Formula, Symmetry, Case, Theory, Remark, Result
magnesium tetraboride (MgB4), "Pnma, No. 62", holes, HSE06 + SOC, -, peak τ-scaled power factor σS²/τ at 300 K 3.0 ×10¹⁰ W/(m K² s); peak τ-scaled power factor σS²/τ at 600 K 7.9 ×10¹⁰ W/(m K² s); peak τ-scaled power factor σS²/τ at 900 K 14 ×10¹⁰ W/(m K² s)
Ti2GeO6, "P4_2/mnm, No. 136", -, hybrid DFT (HSE06), -, clamped-ion dielectric permittivity ε(∞) 5.28; refractive index (RI) 2.30; birefringence δ 0.168; sub-gap reflectivity R 0.155; αe 12.7 Å³ per formula unit
CdCu2SiSe2S2, "Fmm2, No. 42", at T = 600 K, DFT (r2SCAN), -, 3rd-order/2nd-order force ratio in percent for thermal displacements with classical statistics 29; percentage share of four-phonon interactions in the scattering of heat-conducting phonons 29; off-diagonal contribution to lattice thermal conductivity in percent 10
brownmillerite-type Cr2Ca2O5, -, at T = 300 K, r²SCAN+U, -, median phonon mean free path for heat conduction 15 nm; median vg of heat-carrying phonons 3.4 km s⁻¹; median lifetime of heat-carrying phonons 4.0 ps
SrPF7, "P-1, No. 2", -, DFT (r2SCAN), -, average second-order on-site IFC of Sr atoms 116 N/m; average second-order on-site IFC of P atoms 878 N/m; average second-order on-site IFC of F atoms 210 N/m
CuHo2Ge4O12, "P-1, No. 2", at T = 300 K, DFT (r2SCAN), -, wavenumber below which vibrational modes carry 50% of the heat current 53 cm^-1; wavenumber below which vibrational modes carry 90% of the heat current 187 cm^-1
Mg2Cd3Se5, I-4m2, holes, r²SCAN + SOC, -, peak τ-scaled power factor σS²/τ at 300 K 6.0 ×10¹⁰ W/(m K² s); peak τ-scaled power factor σS²/τ at 600 K 17 ×10¹⁰ W/(m K² s); peak τ-scaled power factor σS²/τ at 900 K 34 ×10¹⁰ W/(m K² s)
tin(IV) fluoride (SnF4), "I4_1/amd, No. 141", -, DFT (r2SCAN), without LO-TO splitting, ω_max(Γ) 589 cm^-1